DFT results

Q: What does N12 give for a (11-20)-oriented surface of In$_4$N$_3$As (P3m1, no. 156) (film 3.7 angstroms in thickness)?
A: The electron affinity χ is 3.6 eV.

Q: What does HSE06 give for a (010)-oriented surface of ordered Mg$_{0.5}$Cd$_{0.5}$S (Pmmn, no. 59) (film 7.9 angstroms in thickness)?
A: The electron affinity χ is 3.7 eV.

Q: What does r²SCAN give for a (101)-oriented surface of alpha-copper(I) tetrabromoaluminate (film 15.0 angstroms in thickness)?
A: The electron affinity χ is 2.9 eV.

Q: What does PBEsol give for a (001)-oriented surface of AgPbAsS$_3$ (P2$_1$/c, no. 14) (film 3.6 angstroms in thickness)?
A: The electron affinity χ is 3.7 eV.

Q: What does r²SCAN give for a (10-10)-oriented surface of RbKNaSb (P-3m1, no. 164) (film 9.7 angstroms in thickness)?
A: The electron affinity χ is 2.1 eV.

Q: What does r²SCAN give for a (11-20)-oriented surface of Pb$_2$Cd$_2$SnSe$_5$ (R-3m, no. 166) (film 4.2 angstroms in thickness)?
A: The electron affinity χ is 3.4 eV.

Task: estimate the HSE06 result for a (110)-oriented surface of Pb$_3$Sn$_3$SeTe$_5$ (P2/m, no. 10) (film 7.7 angstroms in thickness).
Answer: electron affinity χ 4.0 eV

Q: What does optPBE-vdW give for a (100)-oriented surface of Sr$_2$MnTeO$_6$ (I4/m, no. 87) (film 11.2 angstroms in thickness) (remark: not the ground state)?
A: The electron affinity χ is 4.7 eV.

Task: estimate the r²SCAN result for the (010) surface of InGa2AsSb2 (Imm2) (12.9 Å film).
Answer: electron affinity χ 4.0 eV

Task: estimate the LDA result for a (010)-oriented surface of ordered Sc$_{0.5}$In$_{0.5}$N (Pmc2$_1$, no. 26) (film 6.1 angstroms in thickness).
Answer: electron affinity χ 4.3 eV

Q: What does LAK give for a (010)-oriented surface of magnesium orthogermanate (Mg$_2$GeO$_4$) (Pbam, no. 55) (film 9.0 angstroms in thickness)?
A: The electron affinity χ is 2.8 eV.

Q: What does optB86b-vdW give for a (110)-oriented surface of post-perovskite calcium stannate (film 9.0 angstroms in thickness)?
A: The electron affinity χ is 4.2 eV.

Q: What does TM give for a (100)-oriented surface of Sn$_2$Te$_5$ (C2/m, no. 12) (film 5.8 angstroms in thickness)?
A: The electron affinity χ is 3.6 eV.

Q: What does HSEsol give for a (11-20)-oriented surface of GaAl$_3$BAs$_5$ (R3m, no. 160) (film 5.8 angstroms in thickness)?
A: The electron affinity χ is 4.7 eV.

Q: What does HISS+SOC give for a (101)-oriented surface of BeCu$_2$I$_4$ (I-42m, no. 121) (film 21.0 angstroms in thickness)?
A: The electron affinity χ is 2.3 eV.

Q: What does HISS give for a (11-20)-oriented surface of Mg$_2$Cd$_3$S$_4$Te (R3m, no. 160) (film 8.3 angstroms in thickness)?
A: The electron affinity χ is 3.6 eV.

Q: What does HSE06 give for the (100) surface of Na2CdSiSe4 (I-4) (16.7 Å film)?
A: The electron affinity χ is 3.4 eV.

Task: estimate the LDA result for a (100)-oriented surface of silver aluminum sulfide (AgAlS$_2$) (Pna2$_1$, no. 33) (film 13.2 angstroms in thickness).
Answer: electron affinity χ 4.5 eV

Task: estimate the r2SCAN+D3(BJ) result for a (001)-oriented surface of calcium metavanadate (CaV$_2$O$_6$) (C2/c, no. 15) (film 5.6 angstroms in thickness).
Answer: electron affinity χ 5.5 eV

Task: estimate the r²SCAN result for the (101) surface of BaIn2Te4 (P4/nbm) (13.6 Å film).
Answer: electron affinity χ 4.1 eV

Q: What does sX-LDA give for Ga2SSeTe(010) (Cc, No. 9) (13.7 Å thick film)?
A: The electron affinity χ is 4.6 eV.

Q: What does LDA give for a sheet of BiIn$_3$Te$_6$?
A: The electron affinity χ is 4.6 eV.

Q: What does LDA give for a (101)-oriented surface of ordered In$_{0.5}$Ga$_{0.5}$Te (I4/mcm, no. 140) (film 5.2 angstroms in thickness)?
A: The electron affinity χ is 4.3 eV.

Q: What does HSE06 give for a (100)-oriented surface of MgSbSe$_2$I (C2/m, no. 12) (film 19.8 angstroms in thickness)?
A: The electron affinity χ is 4.3 eV.